DFT results

L10 NiPt (P4/mmm) by GGA-PBE (remark: doubtful: it includes the strain energy of another functional's geometry) → energy of mixing from Ni and Pt in the Fm-3m structure -92.43 meV/atom
Ga2SeS, sheet by GGA-PBE (remark: doubtful) → electron affinity 3.90 eV
β-strontium disilicide by r2SCAN meta-GGA → lattice constant a 4.452 Å, lattice constant c 13.81 Å [expt.: a = 4.438, c = 13.83 Å (α-ThSi2 type)]
K2BiSbO6 (R3, No. 146) by GGA-PBE → volume 17.1 Å³ per atom
L12 MgAg3 (Pm-3m), (111) surface, 7.1 Å film by GGA-PBEsol (remark: doubtful) → density of states within about 0.2 eV of the Fermi level 0.402 states/eV per atom
ordered Hf0.25Zr0.75O2 (P-4m2, No. 115), point defect Ta_Hf, on 1 of 4 sublattice sites by GGA-PBEsol (remark: doubtful: the moment doesn't fit the electron count, so bands are partly filled on this k-mesh) → calculated widest gap near the Fermi level 3.785 eV, calculated gap between filled and empty levels 0.000 eV
demicheleite-(I) (bismuth thioiodide) (Pnma, No. 62), (010) surface plane, slab thickness = 4.2 Å by PET-MAD-S 1.6 (machine-learned potential) → surface energy 0.17 J/m²
LaAuSn (P63mc, No. 186), at a (0001) biaxial strain of +1.2% by GGA-PBE → density of states within about 0.4 eV of the Fermi level 0.210 states/eV per atom
PbGeCSi (P3m1, No. 156) by DFT-LDA → lowest optical phonon at the zone centre (negative if imaginary) 70.30 cm⁻¹
Si3CGe2 (Cm, No. 8) by optB88-vdW → density of states within about 0.4 eV of the Fermi level 0.124 states/eV per atom
Y2GeI2 (R-3m) by MACE-MPA-0+D3(BJ) (machine-learned potential) → volume 31.4 Å³ per atom
BiSbI6 (R3), sheet, 1 layer by HSE06 hybrid DFT → calculated band gap 2.92 eV
B20 NiSi (P213), (110) surface, 9.6 Å film by GGA-PBE → work function 4.73 eV [expt.: NiSi (Pnma): work function 4.82 eV]
wurtzite lithium chloride, point defect Te_Cl, on 1 of 24 sublattice sites by WC → net spin moment of the cell 1 μB, largest spin moment on one atom 0.722 μB
BiSbSe3 (R3m, No. 160), sheet, 1 monolayer by PBE+D3(BJ) → mean distance to the nearest neighbour 2.857 Å, height between the outermost atoms 6.973 Å, lattice constant a 4.058 Å
KO3Cl(100) slab (Pnma, No. 62), slab thickness = 20.7 Å by GGA-PBEsol (remark: doubtful: it includes the strain energy of another functional's geometry) → surface energy 0.09 J/m²